DFT results

formula; space group; method; remark; result
MnIrB; P-62m, no. 189; r2SCAN; -; "maximum on-site magnetic moment 3.45 μB; volume magnetization μ_0M 0.00 T; Fermi-level spin polarization magnitude 0.00 %; FM stabilisation energy against the most favourable competing order -76 meV per magnetic atom"
MnInF5; Pbam, no. 55; r2SCAN+U; -; "maximum on-site magnetic moment 4.20 μB; volume magnetization μ_0M 0.00 T; FM stabilisation energy against the most favourable competing order -11 meV per magnetic atom"
CaIr2O5; Pm; r2SCAN; the magnetic order is undecided; "maximum on-site magnetic moment 0.59 μB; volume magnetization μ_0M 0.02 T; Fermi-level spin polarization magnitude 14 %; FM stabilisation energy against the most favourable competing order -1 meV per magnetic atom"
AuIr2O2F8; P-1, no. 2; r2SCAN; -; "maximum on-site magnetic moment 0.53 μB; volume magnetization μ_0M 0.00 T; Fermi-level spin polarization magnitude 0.00 %"
NaTi3RuV2O14; Cm, no. 8; r2SCAN+U; the magnetic order is undecided; "maximum on-site magnetic moment 1.14 μB; volume magnetization μ_0M 0.00 T"
Li8Ti5Mn3Co8Ge8; I-43m, no. 217; r2SCAN; -; "maximum on-site magnetic moment 3.58 μB; volume magnetization μ_0M 0.27 T; Fermi-level spin polarization magnitude 100 %; FM stabilisation energy against the most favourable competing order 79 meV per magnetic atom"
CoNi2P; I-4, no. 82; r2SCAN+rVV10; -; "maximum on-site magnetic moment 1.72 μB; volume magnetization μ_0M 0.00 T; Fermi-level spin polarization magnitude 0.00 %; FM stabilisation energy against the most favourable competing order -12 meV per magnetic atom"
TlNiInI6; P-1, no. 2; r2SCAN+U; the magnetic order is undecided; "maximum on-site magnetic moment 1.53 μB; volume magnetization μ_0M 0.06 T; FM stabilisation energy against the most favourable competing order 0.0 meV per magnetic atom"